Ta5Rh2 (I4/mmm) by r²SCAN => average volume per atom 16.9 A^3/atom
Al₅As₄Sb (I4̄, No. 82) by r²SCAN (remark: without LO-TO splitting) => highest optical phonon frequency at Γ 351 cm-1
Al₂PSb (P4̄m2, No. 115), -2% biaxial strain in the (110) plane by GGA-PBEsol => strain energy per atom 6.461 meV per atom, mean in-plane normal stress in the tension-positive convention -2.133 GPa
Cs₂KRbPt₂C₄ (Cm, No. 8), -3% biaxial strain in the (010) plane, other dimensions held by HSE => average nearest-neighbor distance ⟨d_NN⟩ 2.143 angstrom, shortest center-to-vertex distance in the Rb coordination polyhedron 3.254 angstrom, first-shell Rb bond distance (max.) 3.857 angstrom
HfZrS₄ (P3̄m1, No. 164), +2.25% biaxial strain in the (0001) plane by rev-vdW-DF2 => strain energy per atom 10.72 meV per atom, mean in-plane normal stress in the tension-positive convention 3.340 GPa
Fe₃GaZn₂ (P6/mmm, No. 191), on the lattice of Fe3GaSn2 by HSE => calculated bandgap 0.00 eV
Cu₃Sc₃SiSe₈ (P4̄, No. 81) by r2SCAN+SOC => E_f -1.00 eV atom⁻¹
TiAuAl (F4̄3m, No. 216) by GGA-PBEsol (remark: without LO-TO splitting) => highest optical phonon frequency at Γ 279 cm-1